1. iron solute at the Σ11[1-10](113) symmetrical tilt grain boundary in face-centered cubic copper, A = 0.85 nm² per solute: DFT (PBEsol) (remark: the same calculation in r2SCAN missed its lab check) minimum segregation energy over all sites, relative to a substitutional site in bulk Cu (negative if bound) 0.02 eV
2. clean (001) surface of monoclinic HfO2, ordered monolayer of the alcohol C10H5F17O (R-OH → RO* + H*, R = 1H,1H,2H,2H-perfluorodecyl, H* on a surface anion), molecular coverage 3.79 nm⁻², 1 per periodic cell: BEEF-vdW on rev-vdW-DF2 geometries (remark: not checked against measurements; the surface may rebuild to a lower form) per-molecule reaction energy ΔEr (from the uncoated surface and gaseous reactant, ΔEr < 0 favorable) -2.32 eV
3. surface reaction HfF4* + SiI3* → HfF3* + SiFI3* on the Si-terminated HfSi(210) surface (axes b < c < a): harmonic transition-state theory on rev-vdW-DF2 (remark: this method missed its lab check on barriers; an adsorbate has partly split; close to its periodic image, so may depend on the cell's size; a much lower path may exist; only an estimate, as no saddle converged; further bonds break past the saddle) base-10 logarithm of the per-site forward rate constant in s⁻¹ at 200 °C and unit coverages -13.2, base-10 logarithm of the per-site forward rate constant in s⁻¹ at 300 °C and unit coverages -8.6, base-10 logarithm of the per-site forward rate constant in s⁻¹ at 400 °C and unit coverages -5.4, log10 of the reverse rate constant in s⁻¹ at 300 °C, per site at unit coverages -0.8
4. the gas-phase ligand exchange HfCl4 + In(CH3)3 → Hf(CH3)Cl3 + In(CH3)2Cl: PBE0-D3(BJ)//ωB97X-D3(BJ) (remark: not checked against measurements) ΔH_rxn at 298 K 20.4 kJ/mol
5. ditantalum nitride (Ta2N) in P-3m1, freestanding 3.92 nm (0001) film, 24 atomic planes, both surfaces ending in Ta 1.26 Å above the adjacent N plane as cut: DFT (r2SCAN) N(EF) 0.415 states/(eV atom)
6. La-segregated Mo(001)/TiN(001) coincidence interface, interfacial solute density of one atom per 0.79 nm², 8:9 surface cells in coincidence at 45°, TiN side strained by -0.7% and -0.7%: DFT (r2SCAN) (remark: this method missed its lab check; an idealized interface, with no sites tried inside the TiN) Rice-Wang strengthening energy per solute atom (positive = strengthening, negative = embrittling), solute remaining on the TiN surface 1.32 eV, segregation-induced change in W_sep per unit area (solute staying on the TiN fracture surface) 0.27 J m⁻²
7. α-cristobalite SiO2(101) slab with 4.9 single Si–OH groups per square nanometer of surface, reaction O-P(NMe2)2* + H2O → O-P(NMe2)(OH)* + HNMe2 (co-reactant's ligand exchange; following O-H* + P(NMe2)3 → O-P(NMe2)2* + HNMe2; the grafted P is bonded to one O of the surface), simulation cell of area 1.63 nm²: rev-vdW-DF2//r²SCAN+rVV10 (remark: r2SCAN+rVV10 missed its lab check on barriers; a higher saddle may lie on the way; a lower path may exist) activation energy from the adsorbed state 1.48 eV, ΔE‡ relative to separated reactants 0.72 eV, backward activation energy from the adsorbed product complex 1.52 eV
8. tetragonal germania, Si-on-Ge substitution adjacent to a N-on-O substitution, charge 0, spin 1/2, about C2v symmetry, nucleus: O with 3 Ge at 1.87 to 1.92 Å, 2.72 Å from the atom with the most spin, mean of 4 alike: hybrid DFT (HSE06) l = 1 component of the spin population in the atom's PAW sphere 0.012 electrons
9. V_O + H + F complex near the a-SiO2/a-InGaZnO4 interface, 3.3 Å deep in a-InGaZnO4, measured from interface 1: HISS (remark: one site in one model; includes a wider rearrangement of the stack; a lower structure may be missing; not checked against measurements) reaction energy for passivation with H2 and F2 molecules as sources and sinks of atoms (negative if exothermic), EF at mid-gap of amorphous InGaZnO4 -4.63 eV, passivation energy using HF as source, negative when exothermic, with EF at mid-gap of amorphous InGaZnO4 -1.59 eV
10. interstitial H close to the interface of Al2O3 on the In-terminated (001) surface of InP, 0.7 Å into the amorphous Al2O3 from interface 2, the lower cation-terminated (001) face of InP against Al2O3, bonded to 1 O at charge +1, bonded to 1 In at charge -1: TASK (remark: one site in one model; shallow levels aren't counted; includes a wider rearrangement of the stack; its depth differs with its charge) equilibrium charge state with EF = E_VBM of InP 1 e, stable charge state at the CBM of InP -1 e
11. bare (110) surface of rutile TiO2, F atom (bonded to 3 Ti of the surface) of reacted MoF6 (split into F4MoO (with O from the slab, on O and Ti) and 2 × F (on Ti)), adsorbed at a surface density of 0.87 × 10¹⁴ per cm²: r²SCAN ΔSCF on r²SCAN+rVV10 geometries (remark: its lab check passed, but had no case like this; other products may be lower) F 1s core ionization energy (relative to the vacuum level of the surface with no adsorbate, calibrated using one experimental peak) 691.41 eV
12. B1 magnesia, Re-on-Mg substitution, charge state +2, 3 unpaired electrons, free-carrier scattering neglected, defect concentration 1 × 10²⁰ cm⁻³: r²SCAN + T-matrix and Boltzmann transport (remark: this method missed its lab check on dopants that give free carriers; the defect's scattering is probably a little low; leaves out scattering by the defect's spin or reorientation) κL (300 K, defect IFC perturbation only) 48.2 W/(m K)